Computed values

β-Si3N4(0001) with 6.0 NH2 and 6.0 NH per nm², reaction N-SiH(NMe2)2* + NH3 + NH3 → N-SiH(NH2)(NMe2)* + HNMe2 + NH3 (co-reactant's ligand exchange; following N-H* + SiH(NMe2)3 → N-SiH(NMe2)2* + HNMe2; the grafted Si is bonded to one NH of the surface), 1.50 nm² cell by HSE06-D3(BJ)//r2SCAN+rVV10 with a CCSD(T) cluster correction (remark: not checked against measurements) → Eco-ads (both molecules, before reaction), negative if bound -0.66 eV, net energy change from isolated reactants to isolated products 0.29 eV, reaction energy from isolated reactants to adsorbed products (before desorption) -0.41 eV, desorption energy of the two gas-phase products 0.69 eV
Ge(111) with a monolayer of H (one on each outermost Ge atom), etch step (*Ge)SiH2Cl + HF(g) + H2O(g) → *GeH + H2O(g) + SiH2ClF(g) (HF breaking the last Si-Ge back bond, with H2O as the proton's relay), simulation box with 1.25 nm² in-plane area by HSE06-D3(BJ)//r2SCAN+rVV10 (remark: not checked against measurements) → simultaneous adsorption energy of both reactant molecules (below zero when bound) -0.76 eV, net energy change from isolated reactants to isolated products -0.66 eV, reaction energy from separated reactants to adsorbed products -1.19 eV, desorption energy E_des of both gas-phase products 0.53 eV
a-SiO2 with a free-OH surface coverage of 1.4 groups/nm², etch step (*O)2SiF2 + HF(g) + HF(g) → (*O)SiF3 + *OH + HF(g) (HF breaking the Si-O back bond, with a second HF as the proton's relay; once the site has reacted with 1 HF), Si site with initial bond lengths Si-F 1.58, 1.58 Å and Si-O 1.59, 1.61 Å, breaking the 1.59 Å bond, 1.45 nm² cell by rev-vdW-DF2//r2SCAN+rVV10 (remark: not checked against measurements; one patch of a glass that a learned potential made; one site of one small amorphous model; the surface is metastable, as it has a lower form) → simultaneous adsorption energy of both reactant molecules (below zero when bound) -0.93 eV
rutile TiO2(110) after chlorination to a terminal Cl density of 2.6/nm² and a bridging Cl density of 2.6/nm², etch step *TiCl2 + *O + HF(g) + HF(g) → *TiCl2-F + *O-H + HF(g), where F is shared with Ti (HF splitting its H-F bond over TiCl2 and O, with a second HF as the proton's relay), initial bond lengths of one Ti at the site: Ti–O 1.83, 1.84, 1.96, 2.01 Å and Ti–Cl 2.47, 2.50 Å, 1.15 nm² cell by ωB97M-V//r2SCAN+rVV10 (remark: not checked against measurements; includes the strain of a crowded layer; sensitive to the slab's thickness) → joint adsorption energy of both molecules prior to reaction, with negative values for bound states -1.78 eV
hydroxylated m-ZrO2(001) with 7.5 bridging OH per nm², etch step *Zr + *OH + HF(g) + H2O(g) → *Zr-F + H2O(g) + H2O(g) (HF turning OH into H2O, with H2O as the proton's relay), simulation box with 1.07 nm² in-plane area by rev-vdW-DF2//r2SCAN+rVV10 (remark: not checked against measurements) → simultaneous adsorption energy of both reactant molecules (below zero when bound) -1.49 eV, net energy change from isolated reactants to isolated products 0.05 eV, ΔE on going from isolated reactants to isolated products at the preferred site among those tested -0.46 eV, reaction energy from separated reactants to adsorbed products -1.21 eV
non-crystalline Si2N2O with functional groups at areal densities of 1.7 nm⁻² (NH2), 3.4 nm⁻² (OH) and 3.4 nm⁻² (NH), etch step (*N)(*O)2Si(NH2) + HF(g) + NH3(g) → (*N)(*O)SiF(NH2) + *OH + NH3(g) (HF breaking the Si-O back bond, with NH3 as the proton's relay), Si site with initial bond lengths Si-O 1.63, 1.64 Å and Si-N 1.71, 1.72 Å, breaking the 1.63 Å bond, 1.18 nm² cell by HSE06-D3(BJ)//r2SCAN+rVV10 (remark: not checked against measurements; a proton is already shared or passed in the adsorbed state; one patch of a glass that a learned potential made; one site of one small amorphous model; other bonds change too; the surface is metastable, as it has a lower form) → simultaneous adsorption energy of both reactant molecules (below zero when bound) -1.60 eV